Relaxed structures from a DFT study of Sc on S's site in free-standing monolayer 2H-WS2

They can include metastable forms and reference structures, such as a clean host or a free molecule. Learned potentials proposed many of the starting structures, and made any amorphous part.

A slab (S71ScW36, charge -2, net moment 1 μB), relaxed in r2SCAN+rVV10:
108
Lattice="19.0199 0 0 -9.5099 16.4717 0 0 0 19" pbc="T T F"
S -0.001 1.831 7.675
S 3.226 1.807 7.768
S 15.798 1.81 7.775
S -1.59 4.632 7.778
S 1.59 4.635 7.77
S -7.873 15.522 7.775
S 7.874 15.521 7.772
S 6.353 1.835 7.893
S 9.509 1.834 7.92
S 12.668 1.834 7.893
S 4.764 4.579 7.885
S 7.93 4.577 7.923
S 11.091 4.578 7.924
S 14.255 4.58 7.883
S -3.181 7.329 7.892
S 3.181 7.329 7.891
S 6.344 7.323 7.922
S 9.51 7.32 7.934
S 12.677 7.322 7.924
S -0.001 7.358 7.862
S -4.758 10.063 7.921
S -1.588 10.076 7.907
S 1.588 10.077 7.906
S 4.757 10.062 7.918
S 7.926 10.061 7.923
S 11.095 10.062 7.924
S -6.337 12.797 7.892
S -3.163 12.804 7.907
S -0.001 12.811 7.914
S 3.163 12.804 7.905
S 6.337 12.798 7.891
S 9.51 12.8 7.879
S -4.722 15.536 7.862
S 4.723 15.538 7.861
S -1.573 15.554 7.907
S 1.574 15.555 7.907
W -0.001 0.02 9.243
W 1.572 2.734 9.244
W -1.565 2.733 9.254
W 3.166 0.013 9.356
W 6.337 0.001 9.448
W 12.683 0 9.447
W 15.859 0.009 9.357
W 4.727 2.731 9.418
W 14.291 2.736 9.418
W -3.152 5.473 9.419
W 0.003 5.482 9.357
W 3.146 5.473 9.416
W -1.587 8.232 9.448
W 1.585 8.232 9.447
W -7.932 13.748 9.417
W -4.758 13.726 9.448
W 4.756 13.727 9.446
W 7.932 13.749 9.415
W 9.511 0.002 9.474
W 7.918 2.744 9.476
W 11.101 2.742 9.476
W 6.335 5.489 9.471
W 9.509 5.488 9.49
W 12.69 5.486 9.472
W -4.75 8.229 9.476
W 4.751 8.229 9.475
W 7.922 8.235 9.489
W 11.097 8.236 9.49
W -6.341 10.989 9.476
W -3.168 10.983 9.474
W 0 10.979 9.471
W 3.172 10.983 9.473
W 6.34 10.988 9.474
W 9.51 10.995 9.471
W -1.587 13.726 9.471
W 1.587 13.727 9.471
S 3.042 1.826 10.925
S 15.976 1.825 10.924
S -1.515 4.471 10.921
S 1.517 4.468 10.919
S -7.982 15.672 10.917
S 7.984 15.668 10.916
S 6.299 1.829 11.008
S 9.509 1.829 11.036
S 12.722 1.828 11.008
S 4.716 4.552 10.991
S 7.912 4.57 11.04
S 11.108 4.57 11.039
S 14.303 4.552 10.995
S -3.149 7.285 11.009
S 0 7.275 10.973
S 3.149 7.285 11.007
S 6.328 7.313 11.039
S 9.509 7.32 11.05
S 12.692 7.312 11.04
S -4.754 10.065 11.035
S -1.582 10.052 11.026
S 1.584 10.053 11.024
S 4.753 10.065 11.034
S 7.927 10.081 11.037
S 11.092 10.082 11.038
S -6.361 12.847 11.008
S -3.181 12.82 11.026
S 0 12.81 11.03
S 3.182 12.82 11.025
S 6.36 12.848 11.005
S 9.509 12.856 10.995
S -4.795 15.578 10.973
S -1.596 15.562 11.026
S 1.598 15.562 11.026
S 4.795 15.578 10.973
Sc 0.024 1.811 11.325

A slab (S71ScW36, charge +2, net moment 1 μB), relaxed in HSE06:
108
Lattice="18.9535 0 0 -9.4768 16.4142 0 0 0 19" pbc="T T F"
S 0.004 1.828 7.536
S 3.182 1.832 7.648
S 15.794 1.852 7.635
S -1.6 4.554 7.636
S 1.598 4.593 7.621
S 7.883 15.477 7.621
S 6.317 1.843 7.712
S 9.477 1.837 7.718
S 12.636 1.838 7.702
S 4.751 4.569 7.705
S 7.902 4.569 7.721
S 11.056 4.569 7.719
S 14.209 4.569 7.703
S -3.167 7.295 7.704
S -0.005 7.311 7.686
S 3.168 7.302 7.704
S 6.323 7.303 7.72
S 9.479 7.3 7.726
S 12.633 7.3 7.721
S -4.746 10.032 7.721
S -1.588 10.039 7.707
S 1.579 10.039 7.704
S 4.742 10.034 7.716
S 7.899 10.032 7.721
S 11.055 10.031 7.724
S -6.332 12.766 7.715
S -3.17 12.773 7.714
S -0.007 12.775 7.709
S 3.156 12.77 7.703
S 6.322 12.763 7.704
S 9.48 12.759 7.708
S -7.891 15.488 7.65
S -4.741 15.508 7.701
S -1.587 15.515 7.712
S 1.572 15.512 7.705
S 4.726 15.505 7.684
W 18.924 0.047 9.118
W -1.519 2.705 9.139
W 1.533 2.745 9.116
W 3.134 0.02 9.224
W 15.825 0.019 9.201
W 14.238 2.74 9.25
W 0.003 5.442 9.202
W 6.304 0.015 9.268
W 9.474 0.01 9.27
W 12.64 0.012 9.254
W 7.895 2.745 9.279
W 11.065 2.743 9.274
W 4.727 2.754 9.26
W -3.147 5.456 9.251
W 3.15 5.462 9.251
W 6.318 5.48 9.278
W 9.479 5.477 9.284
W 12.64 5.474 9.276
W -4.736 8.204 9.277
W -1.583 8.205 9.257
W 1.579 8.207 9.255
W 4.737 8.209 9.275
W 7.898 8.212 9.284
W 11.058 8.211 9.286
W -6.323 10.948 9.282
W -3.164 10.948 9.273
W -0.004 10.946 9.265
W 3.157 10.949 9.267
W 9.474 10.947 9.281
W 6.32 10.951 9.275
W -4.754 13.691 9.27
W -1.587 13.688 9.269
W 1.579 13.687 9.263
W 4.742 13.687 9.254
W 7.905 13.699 9.251
W 11.039 13.688 9.263
S 3.081 1.838 10.8
S 6.302 1.836 10.827
S 9.482 1.83 10.833
S 12.662 1.827 10.818
S 15.894 1.822 10.757
S -1.524 4.48 10.757
S 1.525 4.495 10.769
S 4.726 4.57 10.823
S 7.896 4.566 10.841
S 11.064 4.561 10.839
S 14.234 4.553 10.819
S -3.144 7.277 10.821
S -0.002 7.262 10.79
S 3.145 7.284 10.818
S 6.313 7.302 10.84
S 9.478 7.299 10.845
S 12.643 7.294 10.841
S -4.737 10.032 10.836
S -1.579 10.027 10.823
S 1.575 10.028 10.82
S 4.734 10.039 10.83
S 7.893 10.039 10.84
S 11.054 10.037 10.844
S -6.332 12.784 10.83
S -3.168 12.778 10.828
S -0.002 12.773 10.823
S 3.163 12.78 10.82
S 6.324 12.793 10.818
S 9.465 12.781 10.825
S -4.77 15.527 10.811
S -1.589 15.514 10.827
S 1.587 15.512 10.821
S 4.769 15.528 10.789
S -7.946 15.575 10.801
S 7.927 15.59 10.77
Sc 0.628 1.476 11.464

A slab (S71ScW36, charge +1, net moment 2 μB), relaxed in HSE06:
108
Lattice="18.9535 0 0 -9.4768 16.4142 0 0 0 19" pbc="T T F"
S -0.002 1.825 7.583
S 3.206 1.818 7.68
S 15.784 1.833 7.715
S -1.593 4.564 7.715
S 1.592 4.598 7.684
S -7.869 15.464 7.68
S 7.87 15.472 7.684
S 6.328 1.834 7.786
S 9.482 1.829 7.804
S 12.637 1.832 7.789
S 4.754 4.563 7.778
S 7.905 4.561 7.807
S 11.058 4.561 7.809
S 14.21 4.562 7.787
S -3.165 7.29 7.789
S -0.001 7.312 7.763
S 3.171 7.295 7.783
S 6.326 7.294 7.805
S 9.481 7.293 7.814
S 12.635 7.293 7.809
S -4.74 10.024 7.804
S -1.582 10.032 7.791
S 1.585 10.033 7.79
S 4.746 10.027 7.801
S 7.902 10.024 7.805
S 11.059 10.023 7.807
S -6.322 12.753 7.786
S -3.156 12.759 7.791
S 0.002 12.765 7.793
S 3.16 12.761 7.79
S 6.324 12.756 7.783
S 9.481 12.751 7.778
S -4.715 15.489 7.76
S -1.572 15.503 7.791
S 1.578 15.503 7.791
S 4.723 15.495 7.763
W 0.009 0.033 9.147
W 1.555 2.712 9.147
W -1.518 2.7 9.215
W 3.143 0.009 9.261
W 6.314 0.004 9.337
W 12.644 0.003 9.34
W 15.815 0.014 9.274
W 4.72 2.736 9.322
W 14.241 2.735 9.331
W -3.145 5.449 9.331
W -0.002 5.447 9.274
W 3.151 5.45 9.319
W -1.578 8.198 9.34
W 1.582 8.197 9.336
W 0.002 10.939 9.35
W -7.907 13.694 9.322
W -4.744 13.68 9.337
W -1.58 13.679 9.35
W 1.584 13.679 9.35
W 4.748 13.681 9.336
W 7.912 13.696 9.319
W 9.479 0.001 9.355
W 7.896 2.736 9.361
W 11.066 2.735 9.362
W 6.318 5.468 9.359
W 9.48 5.469 9.372
W 12.643 5.467 9.364
W -4.733 8.199 9.362
W 4.739 8.2 9.358
W 7.9 8.205 9.369
W 11.06 8.205 9.372
W -6.319 10.944 9.361
W -3.158 10.94 9.355
W 3.163 10.94 9.352
W 6.324 10.946 9.358
W 9.48 10.945 9.359
S 3.047 1.811 10.835
S 15.9 1.813 10.841
S -1.518 4.474 10.841
S 1.52 4.458 10.819
S -7.943 15.606 10.835
S 7.955 15.605 10.819
S 6.29 1.823 10.897
S 9.48 1.821 10.917
S 12.669 1.821 10.903
S 4.717 4.547 10.893
S 14.241 4.544 10.902
S 7.893 4.554 10.924
S 11.066 4.553 10.926
S -3.14 7.268 10.903
S 0.003 7.254 10.871
S 3.146 7.265 10.895
S 6.313 7.29 10.922
S 9.479 7.294 10.931
S 12.646 7.289 10.926
S -4.734 10.029 10.917
S -1.575 10.019 10.906
S 1.581 10.018 10.904
S 4.74 10.03 10.914
S 7.9 10.038 10.922
S 11.058 10.037 10.924
S -6.331 12.791 10.897
S -3.166 12.773 10.905
S 0.002 12.765 10.907
S 3.171 12.772 10.904
S 6.337 12.793 10.895
S 9.477 12.791 10.893
S -4.773 15.522 10.866
S -1.588 15.505 10.905
S 1.592 15.504 10.906
S 4.776 15.52 10.871
Sc 0.317 1.641 11.417

A slab (S71ScW36, charge +1), relaxed in HSE06:
108
Lattice="18.9535 0 0 -9.4768 16.4142 0 0 0 19" pbc="T T F"
S 0.01 1.826 7.595
S 3.244 1.781 7.661
S 15.769 1.831 7.699
S -1.587 4.534 7.745
S 1.588 4.65 7.662
S 4.77 4.576 7.749
S -7.919 15.504 7.746
S 4.707 15.481 7.742
S 7.892 15.472 7.699
S 6.341 1.825 7.771
S 9.484 1.824 7.79
S 12.629 1.829 7.776
S 7.921 4.566 7.791
S 11.07 4.567 7.807
S 14.223 4.568 7.804
S -3.164 7.273 7.822
S -0.015 7.304 7.782
S 3.174 7.309 7.774
S 6.338 7.308 7.792
S 9.495 7.303 7.816
S 12.644 7.297 7.83
S -4.747 10.023 7.837
S -1.596 10.021 7.816
S 1.57 10.026 7.793
S 4.745 10.032 7.792
S 7.913 10.035 7.808
S 11.064 10.034 7.83
S -6.338 12.769 7.823
S -3.173 12.753 7.815
S -0.016 12.754 7.798
S 3.145 12.751 7.779
S 6.322 12.754 7.777
S 9.491 12.765 7.805
S -4.735 15.48 7.781
S -1.585 15.492 7.791
S 1.562 15.493 7.778
W 1.623 2.758 9.101
W 18.871 0.085 9.217
W 17.409 2.617 9.216
W 3.138 0.024 9.281
W 6.309 0.004 9.338
W 7.904 2.738 9.345
W 14.232 2.722 9.328
W 4.739 2.751 9.297
W 0.012 5.435 9.282
W 3.174 5.459 9.299
W 6.33 5.476 9.339
W 1.581 8.193 9.34
W 4.745 8.207 9.347
W 3.156 10.936 9.347
W 1.573 13.672 9.342
W 4.734 13.672 9.323
W 7.896 13.696 9.329
W -0.005 16.411 9.345
W 3.154 16.409 9.322
W 6.319 16.412 9.262
W 11.064 2.732 9.352
W -3.135 5.429 9.361
W 9.488 5.472 9.366
W 12.647 5.463 9.376
W -4.731 8.192 9.393
W -1.581 8.188 9.367
W 7.906 8.212 9.366
W 11.064 8.208 9.388
W -3.164 10.937 9.384
W -0.005 10.932 9.361
W 6.321 10.947 9.353
W -6.324 10.952 9.393
W 9.478 10.953 9.377
W -7.92 13.716 9.362
W -4.753 13.682 9.367
W -1.589 13.675 9.36
S 3.086 1.845 10.821
S 15.863 1.776 10.839
S 1.561 4.476 10.822
S 7.892 15.581 10.839
S 6.298 1.835 10.883
S 9.478 1.819 10.906
S 12.656 1.807 10.893
S -1.492 4.403 10.864
S 11.063 4.546 10.924
S 14.239 4.524 10.915
S 4.739 4.557 10.871
S 7.897 4.557 10.909
S 0.012 7.241 10.884
S -3.136 7.251 10.933
S 3.161 7.267 10.885
S 6.318 7.291 10.91
S 9.477 7.292 10.933
S 12.642 7.281 10.946
S -4.738 10.028 10.947
S -1.574 10.015 10.929
S 1.582 10.013 10.907
S 4.737 10.03 10.907
S 7.891 10.039 10.925
S 11.05 10.039 10.946
S -6.342 12.804 10.933
S -3.167 12.775 10.929
S 0.001 12.764 10.912
S 3.161 12.767 10.895
S 6.316 12.788 10.893
S 9.46 12.801 10.916
S -4.775 15.535 10.883
S -1.591 15.51 10.906
S 1.584 15.5 10.894
S 4.754 15.509 10.857
S -7.986 15.653 10.866
Sc 0.526 2.101 11.405

A slab (S71ScW36, net moment 1 μB), relaxed in HSE06:
108
Lattice="18.9535 0 0 -9.4768 16.4142 0 0 0 19" pbc="T T F"
S 0 1.823 7.643
S 3.23 1.787 7.714
S 15.729 1.792 7.719
S -1.589 4.599 7.737
S 1.589 4.613 7.726
S 6.336 1.822 7.819
S 9.477 1.821 7.839
S 12.618 1.822 7.82
S 4.753 4.567 7.813
S 7.904 4.561 7.844
S 11.053 4.562 7.846
S 14.204 4.566 7.82
S -3.17 7.29 7.836
S -0.002 7.31 7.812
S 3.171 7.296 7.83
S 6.325 7.3 7.849
S -1.585 10.026 7.843
S 1.581 10.027 7.84
S -6.326 12.761 7.839
S -3.158 12.752 7.841
S -0.002 12.755 7.841
S 3.155 12.752 7.837
S 6.325 12.76 7.835
S 9.478 12.764 7.838
S -7.897 15.491 7.764
S -4.716 15.478 7.805
S -1.573 15.491 7.832
S 1.57 15.491 7.83
S 4.712 15.478 7.801
S 7.893 15.488 7.76
S 9.479 7.299 7.858
S 12.631 7.298 7.854
S -4.745 10.027 7.855
S 4.745 10.028 7.85
S 7.901 10.032 7.856
S 11.054 10.032 7.859
W 1.598 2.714 9.181
W 17.363 2.697 9.196
W 3.156 0.008 9.314
W 15.793 0.005 9.313
W -0.009 0.077 9.268
W 0.002 5.445 9.311
W 4.73 2.731 9.351
W 7.896 2.732 9.395
W 11.058 2.731 9.396
W 14.224 2.728 9.354
W 3.156 5.449 9.358
W 15.802 5.444 9.367
W 6.318 5.467 9.396
W 9.478 5.47 9.409
W 12.638 5.466 9.4
W -1.58 8.192 9.389
W 1.58 8.193 9.386
W 4.739 8.201 9.404
W 7.898 8.209 9.415
W 11.057 8.208 9.417
W 14.216 8.199 9.41
W -6.322 10.949 9.412
W -3.16 10.935 9.407
W -0.001 10.932 9.401
W 3.159 10.935 9.402
W 6.321 10.948 9.408
W 9.477 10.952 9.411
W -7.908 13.704 9.379
W -4.741 13.676 9.387
W -1.581 13.671 9.397
W 1.579 13.671 9.395
W 4.739 13.675 9.383
W 7.905 13.702 9.376
W -3.159 16.41 9.376
W -0.001 16.408 9.393
W 3.157 16.409 9.375
S 3.068 1.818 10.858
S 6.293 1.82 10.932
S 12.66 1.817 10.933
S 15.88 1.81 10.863
S -1.524 4.445 10.882
S 1.533 4.455 10.874
S 4.723 4.538 10.926
S 14.233 4.534 10.932
S 0.002 7.242 10.915
S -3.146 7.258 10.946
S 3.149 7.26 10.94
S 6.329 12.794 10.947
S 9.475 12.801 10.948
S -4.764 15.519 10.914
S -1.588 15.501 10.948
S 1.586 15.5 10.946
S 4.76 15.516 10.912
S -7.937 15.609 10.885
S 7.928 15.604 10.884
S 9.476 1.817 10.953
S 11.062 4.55 10.96
S 7.891 4.551 10.959
S 6.313 7.286 10.964
S 9.476 7.292 10.973
S 12.641 7.285 10.968
S -4.739 10.028 10.967
S -1.577 10.012 10.957
S 1.578 10.011 10.955
S 4.738 10.028 10.963
S 7.897 10.04 10.97
S 11.055 10.04 10.973
S -6.332 12.796 10.951
S -3.165 12.768 10.955
S 0 12.76 10.955
S 3.164 12.767 10.952
Sc 0.039 2.202 11.357

A slab (S71ScW36, net moment 1 μB), relaxed in HSE06:
108
Lattice="18.9535 0 0 -9.4768 16.4142 0 0 0 19" pbc="T T F"
S 0.005 1.826 7.644
S 3.234 1.792 7.715
S 15.732 1.793 7.716
S -1.583 4.606 7.733
S 1.594 4.611 7.73
S 6.341 1.825 7.819
S 9.482 1.824 7.838
S 12.622 1.825 7.819
S 4.757 4.569 7.815
S 7.908 4.564 7.844
S 11.056 4.564 7.844
S 14.208 4.569 7.817
S -3.166 7.295 7.834
S 0.005 7.313 7.812
S 3.176 7.297 7.833
S -1.578 10.029 7.842
S 1.588 10.029 7.842
S -6.321 12.763 7.837
S -3.152 12.754 7.839
S 0.004 12.757 7.841
S 3.161 12.754 7.838
S 6.33 12.763 7.837
S 9.482 12.766 7.837
S -7.891 15.493 7.763
S -4.709 15.48 7.803
S -1.567 15.493 7.831
S 1.575 15.493 7.83
S 4.718 15.48 7.801
S 7.899 15.491 7.761
S 6.329 7.302 7.851
S 9.482 7.302 7.858
S 12.635 7.301 7.851
S -4.74 10.03 7.853
S 4.75 10.03 7.852
S 7.905 10.034 7.857
S 11.058 10.034 7.857
W 1.602 2.712 9.187
W 17.364 2.705 9.191
W 3.163 0.01 9.313
W 15.799 0.008 9.312
W 0.002 0.079 9.268
W 0.006 5.448 9.311
W 4.735 2.732 9.352
W 7.901 2.734 9.395
W 11.062 2.734 9.395
W 14.228 2.732 9.352
W 3.16 5.45 9.362
W 15.805 5.448 9.363
W 6.322 5.47 9.398
W 9.482 5.473 9.409
W 12.642 5.469 9.398
W -4.733 8.202 9.407
W -1.575 8.194 9.388
W 1.585 8.195 9.387
W 4.743 8.203 9.407
W 7.903 8.211 9.416
W 11.061 8.211 9.416
W -3.155 10.938 9.405
W 0.005 10.934 9.4
W 3.164 10.938 9.404
W -6.317 10.951 9.41
W 6.326 10.951 9.41
W 9.482 10.955 9.411
W -7.902 13.706 9.378
W -4.736 13.678 9.385
W -1.575 13.674 9.396
W 1.584 13.674 9.395
W 4.745 13.678 9.384
W 7.911 13.705 9.377
W -3.153 16.412 9.375
W 0.005 16.41 9.393
W 3.162 16.412 9.374
S 3.075 1.818 10.86
S 6.298 1.821 10.932
S 12.665 1.82 10.932
S 15.886 1.815 10.861
S -1.523 4.451 10.879
S 1.536 4.455 10.878
S 4.727 4.539 10.929
S 14.237 4.538 10.93
S 0.005 7.245 10.916
S -3.142 7.261 10.943
S 3.153 7.262 10.942
S -6.326 12.798 10.949
S 6.335 12.798 10.949
S 9.481 12.804 10.948
S -4.758 15.521 10.913
S -1.582 15.503 10.947
S 1.591 15.503 10.946
S 4.766 15.52 10.912
S -7.929 15.61 10.884
S 7.936 15.609 10.884
S 9.482 1.819 10.953
S 7.897 4.553 10.959
S 11.067 4.553 10.959
S 6.318 7.288 10.966
S 9.482 7.295 10.973
S 12.646 7.288 10.966
S -4.734 10.03 10.965
S -1.573 10.014 10.956
S 1.583 10.014 10.956
S 4.743 10.031 10.965
S 7.903 10.042 10.971
S 11.061 10.042 10.972
S -3.16 12.77 10.954
S 0.005 12.762 10.955
S 3.169 12.77 10.953
Sc 0.017 2.209 11.356

A slab (S71ScW36, charge -1), relaxed in HSE06:
108
Lattice="18.9535 0 0 -9.4768 16.4142 0 0 0 19" pbc="T T F"
S 0.003 1.822 7.682
S 3.218 1.796 7.765
S 15.743 1.796 7.766
S -1.581 4.618 7.766
S 1.588 4.618 7.765
S 0.004 7.329 7.842
S -7.844 15.466 7.765
S -4.704 15.483 7.842
S 4.711 15.482 7.842
S 7.851 15.466 7.765
S 6.333 1.825 7.868
S 9.48 1.824 7.89
S 12.627 1.825 7.868
S 4.751 4.563 7.86
S 7.904 4.559 7.892
S 11.057 4.559 7.892
S 14.21 4.563 7.86
S -3.164 7.302 7.868
S 3.171 7.302 7.868
S 6.324 7.295 7.892
S 9.48 7.293 7.9
S 12.636 7.295 7.892
S -4.737 10.028 7.89
S -1.578 10.039 7.879
S 1.585 10.039 7.879
S 4.744 10.028 7.89
S 7.9 10.025 7.892
S 11.06 10.025 7.892
S -6.311 12.753 7.868
S -3.148 12.758 7.878
S 0.004 12.765 7.884
S 3.155 12.758 7.879
S 6.318 12.753 7.869
S 9.48 12.754 7.86
S -1.566 15.498 7.879
S 1.573 15.498 7.879
W 0.003 0.008 9.241
W -1.567 2.728 9.242
W 1.574 2.729 9.241
W 3.159 0 9.343
W 15.801 0 9.344
W 0.004 5.466 9.344
W 4.724 2.729 9.397
W 7.896 2.732 9.444
W 11.064 2.732 9.445
W 14.237 2.728 9.397
W -3.142 5.456 9.397
W 3.149 5.456 9.397
W 6.316 5.466 9.441
W 12.645 5.466 9.441
W -4.731 8.202 9.445
W -1.576 8.205 9.422
W 1.583 8.206 9.422
W 4.738 8.202 9.445
W -6.315 10.946 9.444
W -3.155 10.941 9.443
W 0.004 10.941 9.44
W 3.162 10.941 9.443
W 6.322 10.946 9.445
W 9.48 10.948 9.441
W -7.898 13.695 9.397
W -4.734 13.677 9.421
W -1.576 13.677 9.44
W 1.583 13.677 9.44
W 4.741 13.677 9.422
W 7.906 13.695 9.397
W -3.155 16.412 9.421
W 0.004 16.411 9.443
W 3.162 16.412 9.422
W 9.48 5.468 9.454
W 7.9 8.206 9.454
W 11.061 8.206 9.454
S 3.051 1.816 10.902
S 15.909 1.816 10.903
S -1.515 4.464 10.903
S 1.522 4.464 10.903
S 0.004 7.257 10.95
S -4.767 15.519 10.949
S 4.774 15.519 10.95
S -7.944 15.599 10.902
S 7.951 15.6 10.903
S 6.288 1.821 10.979
S 9.48 1.82 11.002
S 12.673 1.821 10.98
S 4.712 4.54 10.968
S 14.249 4.54 10.969
S 7.891 4.553 11.005
S 11.07 4.553 11.005
S -3.138 7.265 10.979
S 3.145 7.265 10.979
S 6.312 7.287 11.005
S 9.48 7.293 11.012
S 12.648 7.287 11.005
S -4.733 10.03 11.002
S -1.574 10.019 10.995
S 1.581 10.019 10.995
S 4.741 10.03 11.002
S 7.902 10.04 11.005
S 11.059 10.04 11.005
S -6.33 12.794 10.979
S -3.163 12.771 10.994
S 0.003 12.765 10.999
S 3.17 12.771 10.995
S 6.337 12.794 10.979
S 9.48 12.799 10.968
S -1.586 15.504 10.994
S 1.592 15.504 10.995
Sc 0.006 1.821 11.318

A slab (S71ScW36, charge +2, net moment 1 μB), relaxed in rev-vdW-DF2:
108
Lattice="19.0394 0 0 -9.5197 16.4886 0 0 0 19" pbc="T T F"
S 0.004 1.83 7.539
S 1.608 4.613 7.633
S 7.914 15.538 7.633
S 3.197 1.833 7.662
S 6.348 1.846 7.731
S 9.522 1.84 7.74
S 12.695 1.841 7.724
S 15.867 1.855 7.658
S -1.606 4.569 7.658
S 4.774 4.584 7.723
S 7.939 4.584 7.742
S 11.107 4.583 7.741
S 14.274 4.583 7.725
S -3.18 7.322 7.724
S -0.004 7.34 7.706
S 3.185 7.331 7.723
S 6.353 7.329 7.739
S 9.523 7.326 7.745
S 12.691 7.326 7.74
S -4.765 10.071 7.739
S -1.594 10.079 7.726
S 1.588 10.079 7.723
S 4.765 10.073 7.736
S 7.935 10.07 7.739
S 11.106 10.068 7.741
S -6.357 12.815 7.729
S -3.182 12.825 7.732
S -0.005 12.828 7.73
S 3.171 12.822 7.724
S 6.35 12.813 7.723
S 9.524 12.81 7.722
S -7.921 15.551 7.661
S -4.759 15.572 7.719
S -1.592 15.58 7.733
S 1.581 15.578 7.727
S 4.748 15.57 7.706
W 19.009 0.042 9.14
W 1.533 2.754 9.141
W 15.902 0.015 9.237
W -1.514 2.707 9.179
W 0.005 5.459 9.237
W 3.148 0.014 9.254
W 6.334 0.011 9.305
W 9.518 0.004 9.31
W 12.698 0.006 9.295
W 11.116 2.75 9.315
W 14.305 2.747 9.289
W 4.748 2.759 9.293
W 7.931 2.753 9.318
W -3.159 5.475 9.289
W 3.164 5.48 9.285
W 6.348 5.498 9.315
W 9.524 5.496 9.323
W 12.697 5.494 9.314
W -1.59 8.237 9.294
W 1.588 8.238 9.292
W 4.761 8.24 9.312
W 7.936 8.243 9.321
W 11.109 8.241 9.322
W 14.283 8.235 9.314
W -3.178 10.992 9.309
W -0.003 10.99 9.302
W 3.173 10.993 9.304
W 6.351 10.994 9.312
W 9.519 10.99 9.314
W 12.688 10.991 9.317
W -4.776 13.746 9.304
W -1.594 13.745 9.306
W 1.588 13.744 9.302
W 4.766 13.743 9.292
W 11.091 13.744 9.292
W 7.943 13.757 9.285
S 3.089 1.841 10.849
S 15.971 1.826 10.812
S -1.529 4.494 10.812
S 1.531 4.506 10.82
S -0.001 7.287 10.843
S -7.982 15.638 10.847
S 4.796 15.594 10.843
S 7.971 15.658 10.82
S 6.328 1.839 10.881
S 9.525 1.833 10.889
S 12.722 1.83 10.876
S 4.746 4.582 10.875
S 7.932 4.581 10.897
S 11.116 4.577 10.896
S 14.301 4.568 10.874
S -3.157 7.304 10.875
S 3.16 7.309 10.872
S 6.343 7.328 10.894
S 9.522 7.327 10.9
S 12.701 7.322 10.895
S -4.758 10.072 10.889
S -1.585 10.067 10.877
S 1.583 10.068 10.875
S 4.757 10.078 10.885
S 7.932 10.079 10.894
S 11.106 10.076 10.896
S -6.362 12.836 10.88
S -3.184 12.831 10.881
S -0.001 12.825 10.877
S 3.179 12.832 10.875
S 6.357 12.846 10.872
S 9.511 12.834 10.874
S -4.794 15.592 10.863
S -1.597 15.578 10.882
S 1.595 15.576 10.878
Sc 0.603 1.477 11.461

A slab (S71ScW36, charge +1), relaxed in r2SCAN+rVV10:
108
Lattice="19.0199 0 0 -9.5099 16.4717 0 0 0 19" pbc="T T F"
S 0.012 1.837 7.594
S 3.254 1.79 7.665
S 15.821 1.838 7.704
S 1.593 4.668 7.666
S 7.917 15.527 7.704
S 6.363 1.834 7.78
S 9.517 1.833 7.801
S 12.672 1.838 7.786
S -1.592 4.554 7.752
S 4.787 4.594 7.754
S 7.949 4.585 7.801
S 11.109 4.585 7.818
S 14.273 4.587 7.813
S -3.176 7.301 7.833
S -0.016 7.333 7.789
S 3.185 7.338 7.781
S 6.36 7.336 7.801
S 9.529 7.331 7.827
S 12.688 7.325 7.841
S -4.764 10.06 7.849
S -1.602 10.058 7.826
S 1.575 10.064 7.802
S 4.761 10.07 7.801
S 7.94 10.072 7.818
S 11.103 10.071 7.841
S -6.361 12.816 7.832
S -3.185 12.799 7.826
S -0.017 12.801 7.809
S 3.155 12.798 7.789
S 6.343 12.8 7.786
S 9.524 12.812 7.813
S -4.752 15.536 7.788
S -1.591 15.549 7.801
S 1.567 15.55 7.788
S 4.722 15.537 7.752
S -7.947 15.561 7.751
W 1.628 2.769 9.106
W 18.933 0.091 9.223
W 17.471 2.625 9.223
W 3.148 0.028 9.291
W 15.852 0.001 9.274
W 14.282 2.733 9.34
W 4.753 2.763 9.307
W 0.014 5.457 9.292
W 3.184 5.479 9.308
W 4.75 13.722 9.337
W 7.923 13.746 9.34
W 3.164 16.469 9.337
W 6.33 0.006 9.352
W 9.504 -0.001 9.36
W 7.93 2.75 9.359
W 11.103 2.744 9.367
W -3.144 5.45 9.374
W 6.351 5.497 9.352
W 9.521 5.494 9.381
W 12.692 5.485 9.391
W -4.747 8.223 9.409
W -1.587 8.218 9.382
W 1.586 8.223 9.353
W 4.762 8.237 9.36
W 7.934 8.243 9.381
W 11.102 8.24 9.404
W -6.347 10.993 9.409
W -3.176 10.977 9.399
W -0.005 10.972 9.376
W 3.167 10.976 9.361
W 6.343 10.988 9.368
W 9.511 10.993 9.391
W -4.771 13.733 9.381
W -1.595 13.726 9.375
W 1.578 13.722 9.357
W -7.947 13.769 9.374
S 3.092 1.854 10.835
S 1.566 4.492 10.836
S 6.317 1.845 10.9
S 9.51 1.828 10.925
S 12.701 1.816 10.911
S 15.921 1.786 10.855
S -1.491 4.412 10.879
S 14.291 4.541 10.933
S 4.753 4.574 10.887
S 7.923 4.575 10.927
S 11.102 4.564 10.944
S 0.012 7.267 10.901
S 3.171 7.293 10.901
S 6.339 7.319 10.928
S 1.587 10.049 10.926
S -1.579 10.051 10.949
S 4.754 10.067 10.925
S 7.919 10.077 10.944
S -3.18 12.823 10.948
S 0 12.811 10.931
S 3.172 12.814 10.914
S 6.339 12.836 10.911
S 9.493 12.85 10.933
S -4.795 15.593 10.9
S -1.598 15.567 10.925
S 1.589 15.557 10.914
S 4.771 15.566 10.875
S 7.922 15.639 10.855
S -8.02 15.72 10.88
S -3.146 7.276 10.952
S 9.509 7.32 10.953
S 12.687 7.309 10.966
S -4.756 10.065 10.968
S 11.088 10.077 10.966
S -6.366 12.854 10.952
Sc 0.509 2.115 11.406
